DFT results

Task: estimate the rev-vdW-DF2 result for the reaction 3 WOF4(g) + 1/2 chd(g) → W(s) + 2 WF6(g) + 3 CO(g) + 2 H2(g) (chd: 1,3-cyclohexadiene) (remark: this method missed its lab check, putting depositions too far uphill).
Answer: ΔE$_{elec}$ of reaction 5.70 eV, reaction Gibbs energy at 200 °C with all gaseous species at partial pressures of 1 bar 2.99 eV, reaction Gibbs energy at 300 °C with all gaseous species at partial pressures of 1 bar 2.53 eV and reaction Gibbs energy at 400 °C with all gaseous species at partial pressures of 1 bar 2.07 eV

Q: What does rev-vdW-DF2 give for the reaction of gaseous TiI₄ with 6 SiH₂Cl₂(g) to give solid TiSi₂, 4 SiHCl₃(g), 2 H₂(g) and 4 HI(g) (remark: this method missed its lab check, putting depositions too far uphill)?
A: The ΔE$_{elec}$ of reaction is 2.27 eV, the reaction Gibbs energy at 200 °C with all gaseous species at partial pressures of 1 bar is 0.64 eV, the reaction Gibbs energy at 300 °C with all gaseous species at partial pressures of 1 bar is 0.35 eV and the reaction Gibbs energy at 400 °C with all gaseous species at partial pressures of 1 bar is 0.06 eV.

Q: What does rev-vdW-DF2 give for the reaction Rh(C2H4)2(acac)(g) + 7 NH3(g) → Rh(s) + 7 HCN(g) + 2 CO(g) + 29/2 H2(g) (acac: acetylacetonate) (remark: this method missed its lab check, putting depositions too far uphill)?
A: The ΔE$_{elec}$ of reaction is 17.89 eV, the reaction Gibbs energy at 200 °C with all gaseous species at partial pressures of 1 bar is 4.62 eV, the reaction Gibbs energy at 300 °C with all gaseous species at partial pressures of 1 bar is 2.56 eV and the reaction Gibbs energy at 400 °C with all gaseous species at partial pressures of 1 bar is 0.47 eV.

Task: estimate the optB88-vdW//rev-vdW-DF2 result for the reaction Zr(N(CH3)2)3Cp(g) + 4 SiH3Cl(g) → ZrSi2(s) + CpH(g) + 3 CH3NCH2(g) + 2 SiCl2(g) + 7 H2(g) (remark: this method missed its lab check, putting depositions too far uphill).
Answer: ΔE$_{elec}$ of reaction 6.82 eV, reaction Gibbs energy at 200 °C with all gaseous species at partial pressures of 1 bar 1.09 eV, reaction Gibbs energy at 300 °C with all gaseous species at partial pressures of 1 bar 0.05 eV and reaction Gibbs energy at 400 °C with all gaseous species at partial pressures of 1 bar -0.99 eV

Q: What does RPBE//rev-vdW-DF2 give for the reaction Cu(hfac)(cod)(g) + 1/2 CH3CH2OH(g) → Cu(s) + Hhfac(g) + cod(g) + 1/2 CH3CHO(g) (Hhfac: hexafluoroacetylacetone (enol), cod: 1,5-cyclooctadiene, hfac: hexafluoroacetylacetonate) (remark: this method missed its lab check, putting depositions too far uphill)?
A: The ΔE$_{elec}$ of reaction is 0.12 eV, the reaction Gibbs energy at 200 °C with all gaseous species at partial pressures of 1 bar is -0.81 eV, the reaction Gibbs energy at 300 °C with all gaseous species at partial pressures of 1 bar is -0.99 eV and the reaction Gibbs energy at 400 °C with all gaseous species at partial pressures of 1 bar is -1.16 eV.

Task: estimate the r²SCAN+rVV10//rev-vdW-DF2 result for the reaction NiCp(NO)(g) + 5 H2O2(g) → Ni(s) + 5 CO2(g) + 15/2 H2(g) + NO(g) (remark: this method missed its lab check, putting depositions too far uphill).
Answer: ΔE$_{elec}$ of reaction -12.46 eV, reaction Gibbs energy at 200 °C with all gaseous species at partial pressures of 1 bar -18.12 eV, reaction Gibbs energy at 300 °C with all gaseous species at partial pressures of 1 bar -19.00 eV and reaction Gibbs energy at 400 °C with all gaseous species at partial pressures of 1 bar -19.89 eV

Task: estimate the rev-vdW-DF2 result for the reaction 1/2 [ScI3]2(g) + 5/2 SiH4(g) → ScSi(s) + 3/2 SiI2(g) + 5 H2(g) (remark: this method missed its lab check, putting depositions too far uphill).
Answer: ΔE$_{elec}$ of reaction 2.88 eV, reaction Gibbs energy at 200 °C with all gaseous species at partial pressures of 1 bar 0.67 eV, reaction Gibbs energy at 300 °C with all gaseous species at partial pressures of 1 bar 0.25 eV and reaction Gibbs energy at 400 °C with all gaseous species at partial pressures of 1 bar -0.17 eV

Q: What does r²SCAN+rVV10//rev-vdW-DF2 give for the overall reaction MoBr$_{4}$(g) + 4 SiH$_{2}$I$_{2}$(g) = MoSi$_{2}$(s) + 2 SiBr$_{2}$(g) + 8 HI(g) (remark: this method missed its lab check, putting depositions too far uphill)?
A: The ΔE$_{elec}$ of reaction is 5.12 eV, the reaction Gibbs energy at 200 °C with all gaseous species at partial pressures of 1 bar is 1.79 eV, the reaction Gibbs energy at 300 °C with all gaseous species at partial pressures of 1 bar is 1.18 eV and the reaction Gibbs energy at 400 °C with all gaseous species at partial pressures of 1 bar is 0.58 eV.

Task: estimate the optB88-vdW//rev-vdW-DF2 result for the reaction Ir(CH2CHCHCH2)Cp(g) + 10 H2O(g) → Ir(s) + CH2CHCHCH2(g) + 5 CO2(g) + 25/2 H2(g) (remark: this method missed its lab check, putting depositions too far uphill).
Answer: ΔE$_{elec}$ of reaction 2.66 eV, reaction Gibbs energy at 200 °C with all gaseous species at partial pressures of 1 bar -3.48 eV, reaction Gibbs energy at 300 °C with all gaseous species at partial pressures of 1 bar -4.30 eV and reaction Gibbs energy at 400 °C with all gaseous species at partial pressures of 1 bar -5.15 eV

Q: What does r²SCAN+rVV10//rev-vdW-DF2 give for the reaction Co(iPr-amd)2(g) + 24 H2O(g) → Co(s) + 12 CO2(g) + 4 HCN(g) + 39 H2(g) (iPr-amd: N,N'-diisopropylacetamidinate) (remark: this method missed its lab check, putting depositions too far uphill)?
A: The ΔE$_{elec}$ of reaction is 25.66 eV, the reaction Gibbs energy at 200 °C with all gaseous species at partial pressures of 1 bar is 1.15 eV, the reaction Gibbs energy at 300 °C with all gaseous species at partial pressures of 1 bar is -2.39 eV and the reaction Gibbs energy at 400 °C with all gaseous species at partial pressures of 1 bar is -6.03 eV.

Q: What does r²SCAN+rVV10//rev-vdW-DF2 give for the reaction Ru(cymene)(chd)(g) + O2(g) → Ru(s) + cyclo[C(C(CH2)(CH3))CHCHC(CH3)CHCH](g) + C6H6(g) + 2 H2O(g) (chd: 1,3-cyclohexadiene, cymene: p-cymene) (remark: this method missed its lab check, putting depositions too far uphill)?
A: The ΔE$_{elec}$ of reaction is -4.24 eV, the reaction Gibbs energy at 200 °C with all gaseous species at partial pressures of 1 bar is -5.96 eV, the reaction Gibbs energy at 300 °C with all gaseous species at partial pressures of 1 bar is -6.30 eV and the reaction Gibbs energy at 400 °C with all gaseous species at partial pressures of 1 bar is -6.64 eV.